compound  space group  system  functional  remark  result
a-Ga-Zn-O (cation ratio Ga:Zn = 2:1)  -  O atom (bonded to 2 Ga and 1 Zn; 3.13 Å from the defect) (the lower in coupling of 2 such) at an O vacancy holding two H (charge +2; as one H on metal and a hydroxyl; the missing O was bonded to 2 Ga and 2 Zn; nearest metals Ga at 1.9 Å, Zn at 1.9 Å, Ga at 2.4 Å, Zn at 2.5 Å and Zn at 3.3 Å)  LAK on r²SCAN geometries  such values missed their lab check; a learned potential made the glass  C_Q(¹⁷O) 4.37 MHz
beta-Si3N4  P63/m  Ti on Si's site next to interstitial H, net spin 1 μB at charge -2 and 0 μB at charge -3, in a metastable form at charge -2  DD-r²SCAN  a lower electronic state was found; the pair isn't bound at some charges; such values missed their lab check  spectral width of the emission at T = 0 K (h⁺ capture, initial q = -3) 0.68 eV
Mo(N(CH3)2)4 adsorbed on Si-terminated tetragonal MoSi2(112) precovered with 1.2 N(CH3)2 per nm²  -  1.65 nm² cell  rev-vdW-DF2  -  net charge of the adsorbed species by Bader analysis -0.74 e; adsorption-induced work function shift Δφ -0.74 eV; highest harmonic vibrational frequency of the adsorbate 3048 cm^-1
a-Ga-Zn-O (cation ratio Ga:Zn = 1:1)  -  Zn atom (bonded to 4 O; 1.83 Å from the defect) at an O vacancy (charge +2; the missing O was bonded to 2 Ga and 1 Zn; nearest metals Zn at 1.8 Å, Ga at 2.0 Å, Ga at 2.4 Å, Ga at 3.0 Å and Zn at 3.2 Å)  LAK on r²SCAN geometries  such values missed their lab check; a learned potential made the glass  ⁶⁷Zn C_Q 34.0 MHz
gas-phase dissociative ionization e⁻ + InCl3(NHMe2) → InCl3 + HNMe2⁺ + 2 e⁻  -  -  CCSD(T)//ωB97X-D3(BJ)  not checked against measurements  thermochemical onset at 0 K 9.86 eV
interstitial O atom in the vicinity of the a-Al2O3/a-In3GaZn2O8 interface  -  5.0 Å into the amorphous Al2O3 from interface 2, bonded to 2 Al + 1 O at charge 0, bonded to 3 Al at charge -2  HSE06  one site in one model; its depth differs with its charge; this method missed its lab check; includes rebonding  total mass-weighted displacement, 0/-2 14.9 amu^½ Å
zircon-type hafnium silicate  -  complex of silicon on the hafnium site and nitrogen at the oxygen position, charge 0, Cs symmetry, local vibrational mode: the 3rd highest of 3, mostly of atoms other than the defect's Si and N, in a phonon gap  RPBE at r²SCAN's lattice  its lab check passed, but had no case like this; may depend on the cell's size and k-points; may lie within the host's longitudinal optical band  harmonic vibrational frequency 680 cm^-1
α-PdCl2(110)  -  reaction Pd(hfac)2* → Pd vacancy + Pd(hfac)2(g) at a top Pd atom (originally bonded to 4 Cl), 1.55 nm² cell  RPBE//r²SCAN+rVV10  not checked against measurements; a state may be metastable  desorption energy of the etching product -1.17 eV
bare iridium (111) substrate  -  band of the scissor of CH2 bonded to C and Ir (mixed with the antisymmetric deformation of CH3 bonded to C; one mode per cell) at the reacting site before the step Et* + H* → C2H6 (earlier: C2H6 dissociates at a bond to H), 1.0 nm² cell  r²SCAN+rVV10  not checked against measurements  I_IR per cell (E ⊥ surface) 0.0 km/mol
Ag at the Ru(0001)/TiN(111) coincidence interface with Ti-terminated TiN  -  most stable site, one solute atom per 1.01 nm², matched at 16:13 surface cells, rotated by 13.9°, TiN strained by 0.3% and 0.3%  r²SCAN  an idealized interface, with no sites tried inside the TiN  shortest Ag-Ru distance from the solute 2.70 angstrom; shortest Ag-Ti distance from the solute 2.78 angstrom; shortest Ag-N distance from the solute 3.30 angstrom; Bader charge on the Ag solute atom -0.45 e; Hirshfeld-projected local moment on the Ag impurity atom 0.00 Bohr magnetons; Voronoi cell volume of the Ag solute 14.8 Å³
bond scission in SiH2Cl2* yielding SiH2Cl* + Cl* on Si-terminated Mo3Si(110) after adsorption of an additional 8.9 Si atoms nm⁻²  -  1.35 nm² cell  harmonic transition-state theory on rev-vdW-DF2  this method missed its lab check on clean surfaces' barriers  log₁₀ of the forward rate constant k_f (s⁻¹) at 200 °C 5.3; log₁₀ of the forward rate constant k_f (s⁻¹) at 300 °C 6.4; log₁₀ of the forward rate constant k_f (s⁻¹) at 400 °C 7.2; log10 of the site-normalized backward rate constant in s⁻¹ at unit coverages, 300 °C -0.2; log10 of the reactive sticking coefficient at 300 °C -5.6
a-In-Ga-O (cation ratio In:Ga = 1:5)  -  O atom (bonded to 3 Ga; 3.28 Å from the defect) at interstitial H (charge -1; as a hydroxyl; nearest metals Ga at 2.3 Å, Ga at 2.6 Å, In at 2.7 Å, Ga at 2.8 Å and Ga at 3.1 Å)  LAK on r²SCAN geometries  such values missed their lab check; a learned potential made the glass; metals trap two of the electrons, and in HSE06 such forms are almost never as stable as charge +1  C_Q(¹⁷O) 4.47 MHz
bare tungsten (110) substrate  -  band of the Mo-F stretch of F bonded to Mo and W (mixed with the W-F stretch of F bonded to Mo and W; 2 modes per cell) at the reacting site after the step MoF6 → MoF5* + F*, 1.1 nm² cell  rev-vdW-DF2  the product may have lower forms  average length of the stretching bonds 2.042 angstrom
chlorine-terminated Ge(110) surface  -  reaction SiH4(g) + Cl* → SiH3* + HCl(g) (exchange with a surface group; the two bonds swap partners) at a surface Ge atom, 1.36 nm² cell  ωB97M-V//r²SCAN+rVV10  not checked against measurements; includes the strain of a crowded layer  energy barrier measured from the adsorbed state 2.82 eV; ΔE‡ measured from the infinitely separated reactants 2.62 eV; overall activation energy, largest rise from any state to a later one, with desorption included 2.82 eV
NH2O⁻-induced Si–Si bond breaking in SiH(OSiH3)(SiH3)–SiH3 in water (cluster model for native silicon oxide)  -  3 further explicit waters, etchant at 1 mol/L, associative path  ωB97M-V/C-PCM//B3LYP-D4  this method missed its lab check; the change with temperature is unreliable  log10 of the Eyring rate constant per bond (s⁻¹) at 80 °C and 1 M etchant 5.6
amorphous Si2N2O surface with 1.7 NH2/nm², 3.4 OH/nm² and 3.4 NH/nm²  -  etch step (*N)(*O)2Si(NH2) + HF(g) → (*N)(*O)SiF(NH2) + *OH (HF breaking the Si-O back bond), at the Si that starts bonded to O at 1.63, O at 1.64, N at 1.71 and N at 1.72 Å, whose 1.63 Å bond breaks, 1.18 nm² cell  r²SCAN+rVV10  this method missed its lab check on barriers; its edge-sharing tetrahedra may be unusually reactive; one patch of a glass that a learned potential made; one site of one small amorphous model; the surface is metastable, as it has a lower form  activation energy E_a with respect to the adsorbed reactant state 1.05 eV; transition-state energy minus the sum of the isolated reactant energies 0.06 eV; reverse activation energy 0.42 eV
gas-phase dissociation dmap⁺ (rearranged) → (CH3)2NCH2CHCH3⁺ (rearranged) + O  -  parent molecule: 1-dimethylamino-2-propoxyl radical  ωB97M-V//ωB97X-D3(BJ)  not checked against measurements  dissociation energy (T = 0 K) 4.55 eV
AlN(0001) slab with F at three per four uppermost Al atoms, after 3.0 N per nm² were each swapped for 3 F  -  1.00 nm² cell  r²SCAN+rVV10  a rebuilt layer, which a real surface needn't reach; the polar slab has an unscreened field  mean Bader charge before the modification, lifted surface Al bonded to 3 F of the added atoms 2.53 e; mean net Bader charge after modification, lifted surface Al atoms bonded to 3 added F atoms 2.64 e; mean length of the intact back bonds to F before the modification (lifted surface Al bonded to 3 F of the added atoms) 1.837 Å; mean length of the intact back bonds to F after the modification (lifted surface Al bonded to 3 F of the added atoms) 1.859 Å
alpha-Al2O3  R-3c  Re on Al's site, net spin 1 μB at charge -3 and 0 μB at charge -4  HSE06  one charge is never the lowest (negative U); an unsure charge correction; such barriers missed their lab check, and real ones can be far lower  ΔE_b for electron capture, q = -3 (classical, from potential energy curves along the configuration coordinate) 0.00 eV; nonradiative electron capture barrier in the Marcus approximation, charge state -3 before capture 0.00 eV
bare (100) facet of MgO  -  reaction Mg(OiPr)2* + 2 H* (on O) → Mg vacancy holding 2 H + Mg(OiPr)2(g) at a top Mg atom (originally bonded to 5 O), 1.41 nm² cell  HSE06-D3(BJ)//r²SCAN+rVV10  not checked against measurements; a state may be metastable  desorption energy of the etching product 4.65 eV
bare Rh(111) slab  -  Cl atom (in Cl2OW; bonded to W, and to Rh of the surface) of reacted WOCl4 (split into Cl2OW (on Rh) and 2 × Cl (on Rh)), coverage 1.01 per nm²  r²SCAN ΔSCF on r²SCAN+rVV10 geometries  its lab check passed, but had no case like this; other products may be lower  Cl 2p3/2 BE (vs. E_F, one-point calibration to experiment) 198.82 eV
Si(OEt)4 adsorbed on bare Cu(100)  -  coverage 0.99 per nm², intact  rev-vdW-DF2  -  shortest O_ads–Cu_surf bond distance 2.32 angstrom
first transition state in the aqueous cleavage of the Ti-O bond of Ti(OSiH3)2(OH)-OSiH3 (a cluster model of a silicate of Ti) by HF  -  3 further explicit waters, etchant at 1 mol/L, a path on which the metal first binds the new group; at this point: Ti-F forms and H transfer  ωB97M-V/SMD//B3LYP-D4  -  Ti-O WBO (bond to leaving group) 0.93; net atomic charge of the titanium centre from intrinsic atomic orbitals 1.49 e; IAO charge on the leaving O -0.88 e; Wiberg index of the developing Ti···F bond 0.10
h-boron nitride  -  complex of oxygen at the nitrogen position and aluminum at the boron position, at the measured lattice, charge 0, spin 1/2, about Cs symmetry, nucleus: B with 3 N at 1.44 to 1.45 Å, 2.51 Å from the atom with the most spin, mean of 2 alike  HSE06  in a test radical the isotropic part was over 25% off the all-electron value  principal ¹¹B hyperfine coupling constant of smallest magnitude 0.10 MHz; boron-11 HFC principal value (second largest in magnitude) -0.70 MHz; largest-magnitude principal value of the ¹¹B hyperfine tensor -2.60 MHz; core spin-polarisation contribution to the ¹¹B Fermi contact term -1.05 MHz
α-quartz SiO2(0001) (9.7 geminal Si–OH per nm²) modified with HF at 1.4 nm⁻²  -  recoil ejection of H2O from the surface, kick along the outward normal to the group H2O as a whole, which has no covalent bonds to the surface and whose H is outermost, 1.44 nm² cell at 0 K, one trajectory after a recoil of 0.7655 eV  r²SCAN molecular dynamics  may be off, as the trajectory didn't conserve energy well  largest slab-atom displacement at the moment the ejected H2O comes clear 0.35 angstrom
titanium-doped Hf0.5Zr0.5O2 in the polar Pca2_1 phase, Ti on 12.5% of cation sites  -  clamped to the polar phase's (001) plane at 0% biaxial strain, in its own lowest orientation, one quasi-random Hf14Zr14Ti4O64 cell  r²SCAN+rVV10  not checked against measurements  relative energy (polar Pca2_1 film = 0) 0.0 meV per formula unit
rutile cell of 16 TiO2 formula units with 1 Ti replaced with B and 1 H inserted interstitially  -  lowest arrangement found, stress-free, space group P1, the ideal rutile cell's axes a ≤ b  LDA  not checked against measurements; the rutile cell can't hold a distortion that may lower it  length of lattice vector a 4.538 angstrom; lattice constant b 4.597 angstrom; lattice parameter c 2.904 angstrom; V_f.u. 30.29 Å³; maximum angular distortion of the unit cell from 90° 0.3 °
diffusion of the pair of substitutional W and a vacancy on Al sites along the Σ5 (310)[001] symmetric tilt grain boundary in CsCl-type RhAl  -  -  r²SCAN  not checked against measurements; not relaxed in its magnetic state  [001] migration barrier 1.83 eV; migration barrier along the easiest direction, referenced to bulk -1.91 eV; migration barrier in the easiest direction minus the bulk's, plus the segregation energy -3.21 eV
pristine (100) facet of TiN  -  one impact of a neutral 25 eV Xe atom, incident along the normal, aimed at a point 0.1 Å from the highest Ti atom, on a line that passes 0.10 Å from Ti 0.2 Å below the top and 0.10 Å from N 2.2 Å below the top, slab at 0 K  r²SCAN molecular dynamics  not checked against measurements; one trajectory, not a mean  substrate broken-bond count (final state) 0.00
pristine β-Ga2O3(010)  -  band of the Hf-O stretch of O bonded to Ga and Hf (mixed with the Ga-O stretch of O bonded to Ga and Hf; one mode per cell) at the reacting site after the step HfCl4 → HfCl3* + Cl*, 1.4 nm² cell  rev-vdW-DF2  other bonds also changed, which the equation doesn't show; the product may have lower forms  average length of the stretching bonds 1.882 angstrom
ordered Hf0.5Zr0.5O2  Pc, monoclinic  complex of a vacancy on the hafnium sublattice and tungsten at the hafnium position, polar orthorhombic phase, Hf and Zr in alternate (001) planes, charge -3, spin 1/2, about C1 symmetry, nucleus: Zr with 7 O at 1.94 to 2.46 Å, 3.87 Å from the atom with the most spin  DD-PBE0 on HSE06 geometries  -  net spin within the atom's Voronoi cell 0.003 electrons
diffusion of H along the (20-21)[1-210] symmetric tilt GB in hcp Ru  -  -  r²SCAN  this method missed its lab check  segregation energy referenced to the solute's lowest-energy site in bulk Ru (negative values favor segregation) -0.25 eV